Within DFT-PBEsol, FeCo (space group Cmmm) is found to have a density of states within about 0.2 eV of the Fermi level of 0.858 states/eV per atom, a mean Fermi velocity of 3.673 10⁵ m/s, a spin polarisation near the Fermi level of -63.88 %, a largest spin moment on one atom of 2.625 μB and an energy relative to the Amm2 structure of 0.36 meV/atom. As measured, FeCo (Pm-3m) has an ordered moment of 2.9 μB (for Fe, ordered alloy, neutron diffraction and magnetometer).

ZrS2 (zirconium disulfide) (space group P21/c) was studied in PBE+D3(BJ), where its lattice constant a equals 6.012 Å, its lattice constant b equals 6.401 Å, its lattice constant c equals 6.221 Å, its density equals 4.360 g/cm³, its mean distance to the nearest neighbour equals 2.538 Å and its β of the conventional cell equals 98.71 °. As measured, ZrS2 (hexagonal, P-3m1) has a density of 3.87 g/cm³.

Within DFT-PBE, In2Al2SbAs3 (space group R3m) (remark: doubtful: it includes the strain energy of another functional's geometry) is found to have a formation energy of -0.3 eV/atom.

wurtzite indium nitride (ε_biax = +1.5% in the (0001) plane) was studied in DFT-PBEsol, where its strain normal to the (0001) plane equals -1.224 %.